First-principles data

Compound & Space group & System & Theory & Remark & Result & experiment \\
\hline
Br2 O2 Pb4 S1 & No. 12 & nanosheet, 2-layer & HSE06 & - & valence band maximum below the vacuum level 5.91 eV & - \\
Ag2 Ba1 In1 Mg1(100) surface & No. 119 & d$_{slab}$ = 4.5 Å & HISS & doubtful: it includes the strain energy of another functional's geometry & γ$_{surf}$ 0.66 J m⁻² & - \\
Ge1 Mg2 N4 Si1 & No. 31 & - & PBEsol & - & lowest zone-center optical phonon frequency (negative if imaginary) 158.4 cm^-1 & - \\
Al5 Rh4 Ti1(110) surface & No. 123 & d$_{slab}$ = 8.3 Å & r2SCAN & - & γ$_{surf}$ 2.00 J m⁻² & - \\
Al8 Cu4 La1 & No. 71 & - & HSE06 & - & mean density of states in a window of roughly ±0.4 eV centred on E$_{F}$ 0.226 states/eV per atom & - \\
TaNb2Mo5 & Fmmm & - & r2SCAN & - & unit cell dimension a 6.399 Å; lattice constant b 6.405 Å; cell length c 12.81 Å; calculated density 10.71 g/cc; average nearest-neighbour interatomic distance 2.766 Å; mean separation ⟨d⟩ between niobium and its 8 closest neighbors 2.782 Å & - \\
Ag1 Cu2 Ni1 & No. 139 & - & PBEsol+DMFT & - & largest long-lived d-shell local moment in the paramagnetic state 0.214 μ_B; maximum equal-time d-shell moment 0.968 μ_B; mass enhancement m*/m 1.540 & - \\
Ga3 Ru1 Sr2 & No. 194 & neutral vacant Ru site, supercell of 36 atoms & optPBE-vdW & - & mean density of states in a window of roughly ±0.4 eV centred on E$_{F}$ 0.634 states/eV per atom & - \\
Ga2 Pt9 Ta1 & No. 123 & Pb substituting for Ga, 1 out of 8 & PBEsol & - & substitution energy E$_{sub}$ 1.67 eV & - \\
GaAl5N4P2 & P3m1 & neutral N vacancy (site 2 of 4), 36-atom cell, from the pure elements & PET-OMat-S (machine-learned potential) & - & defect formation energy 4.68 eV & - \\
Ti3SnO8 & P2 & P substituting for O (site 2 of 4), 1 in 16 & HSE06 & - & substitution energy E$_{sub}$ 7.17 eV & - \\
Cs1 F1 I1 & No. 139 & - & HSE06 & - & average volume per atom 35.3 Å³/atom & - \\
C1 Ge4 Si2 Sn3 & No. 5 & - & HSE06 & - & computed band-gap energy 0.58 eV & - \\
Ag12 Cu1 In3 & No. 123 & - & PBEsol & doubtful & mean density of states in a window of roughly ±0.4 eV centred on E$_{F}$ 0.299 states/eV per atom & - \\
Al3 O2 Sc9 & No. 164 & Zn substituting for Al (site 1 of 2), 1 out of 6 & PBEsol & - & substitution energy E$_{sub}$ 0.37 eV & - \\
trirutile zinc tantalate(001) surface & - & d$_{slab}$ = 18.3 Å & HSE06 & - & computed band-gap energy 4.05 eV & bulk ZnTa2O6 (Pbcn): band gap 4.36 eV \\
Au1 In2 Pd1(110) surface & No. 123 & d$_{slab}$ = 7.0 Å & r²SCAN+SOC & doubtful: the k-mesh, or the interpolation on it, may be too coarse & mean density of states in a window of roughly ±0.2 eV centred on E$_{F}$ 0.362 states/eV per atom & - \\
Ag1 Ga2 La1 Rh1 & No. 129 & - & HSE06 & - & computed band-gap energy 0.00 eV & - \\
wolframite nickel tungstate(110) surface & - & d$_{slab}$ = 10.6 Å & r2SCAN & not the ground state & computed band-gap energy 1.62 eV & bulk NiWO4 (wolframite, P2/c): band gap 2.97 eV \\
Al6 Cu3 Rh1(11$\bar{2}$0) surface & No. 156 & d$_{slab}$ = 6.2 Å & PBEsol & - & WF 4.67 eV & - \\
S2 Zr5 & No. 2 & neutral Zr antisite on the S site, supercell of 28 atoms & HSE12s & - & mean density of states in a window of roughly ±0.4 eV centred on E$_{F}$ 0.598 states/eV per atom & - \\
As2 Ga1 Pd7(100) surface & No. 139 & d$_{slab}$ = 5.9 Å & r²SCAN+SOC & doubtful: it includes the strain energy of another functional's geometry & γ$_{surf}$ 1.16 J m⁻² & - \\
CsF2 & I4/mmm & - & r²SCAN+SOC & - & mean density of states in a window of roughly ±0.2 eV centred on E$_{F}$ 0.569 states/eV per atom; mean carrier speed at the Fermi energy 4.097 10⁵ m/s & - \\
stibnite antimony trisulfide & No. 62 & Re substituting for Sb (5-fold site), 1 out of 16 & vdW-DF & - & computed energy gap between occupied and unoccupied states 0.000 eV & - \\